Simulation summary

According to r²SCAN, the (111) orthorhombic La-Cu-Ga compound La2Cu3Ga surface in Fmmm (outermost layer CuGa, subsurface 2 La) has an azimuthally averaged tensile surface stress of 1.2 N/m. At the r²SCAN+rVV10 level, the (20-1) monoclinic GeSe2F5 surface in C2/m (outermost layer F, subsurface F and Se) shows an azimuthally averaged tensile surface stress of 0.2 N/m. According to r²SCAN, the (001) surface of CuAu2F8 in P21/c (ending in half a plane of Au2F6 over F) has an azimuthally averaged tensile surface stress of 0.0 N/m. At the r²SCAN level, the (110) surface of tetragonal barium platinum silicide (BaPt4Si4) in I4/m (outermost layer half a layer of Ba, subsurface Pt) shows an azimuthally averaged tensile surface stress of -0.1 N/m. According to r²SCAN, the (001) surface of Ni2Pt3Zn in P4/mmm (ending in half a plane of Zn over Pt) has an azimuthally averaged tensile surface stress of 1.6 N/m. At the r²SCAN level, the (10-11) hexagonal Nb-Rh-Al compound Nb2RhAl3 surface in P6_3/mmc (outermost layer half a layer of Rh, subsurface 2 Al) shows an azimuthally averaged tensile surface stress of 2.5 N/m. According to r²SCAN, the (010) surface of orthorhombic cesium zinc fluoride (Cs4Zn3F10) in Cmce (outermost layer CsF, subsurface Zn) has an azimuthally averaged tensile surface stress of 0.2 N/m. According to r²SCAN+rVV10, the (110) orthorhombic AgNTe2 surface in Cmmm (outermost layer half a layer of Te, subsurface Ag, pattern: 2 of 2 that end so) has an azimuthally averaged tensile surface stress of 0.3 N/m. According to r²SCAN, the (110) surface of tetragonal titanium rhodium antimonide (Ti5RhSb2) in I4/mcm (outermost layer half a layer of Ti2Sb2, subsurface 2 Ti) has an azimuthally averaged tensile surface stress of 1.5 N/m. According to r²SCAN+rVV10, the (110) surface of Ba3MgO in Pm-3m (ending in half a plane of BaMgO over 2 Ba) has an azimuthally averaged tensile surface stress of -0.1 N/m. According to r²SCAN, the (100) cubic iridium oxide surface in Pa-3 (outermost layer O, subsurface Ir) has an azimuthally averaged tensile surface stress of -0.1 N/m. At the r²SCAN level, the (121) tetragonal Ca-Ag compound CaAg4 surface in I4/m (outermost layer CaAg4, subsurface CaAg4) shows an azimuthally averaged tensile surface stress of 1.0 N/m. According to r²SCAN, the (010) surface of orthorhombic lithium calcium silicide (LiCa2Si3) in Pnnm (outermost layer Li, subsurface Ca) has an azimuthally averaged tensile surface stress of 0.9 N/m. According to r²SCAN, the (101) orthorhombic Y-Sc compound YSc surface in Pmma (outermost layer Sc, subsurface Y) has an azimuthally averaged tensile surface stress of 0.5 N/m. According to r²SCAN, the (111) surface of cubic zirconium indium nitride (Zr6In2N) in Fm-3m (outermost layer Zr3In, subsurface N) has an azimuthally averaged tensile surface stress of 2.0 N/m. According to r²SCAN, the (001) CrB-type strontium monosilicide surface (outermost layer half a layer of SrSi, subsurface SrSi) has an azimuthally averaged tensile surface stress of 0.9 N/m.